Calculated properties

[DFT-LDA] PbHg3S4 (#215): hole mass (harmonic mean over directions) = 1.311 m_e, shear modulus (Hill average) = 5.17 GPa, Young's modulus (Hill average) = 15.09 GPa, highest zone-centre vibration of the computed cell = 288.4 cm⁻¹, Poisson's ratio (Hill average) = 0.459, longitudinal speed of sound in a polycrystal = 3.083 km/s
[DFT-LDA] Hf2CN4 (#164): elastic Debye temperature = 279.4 K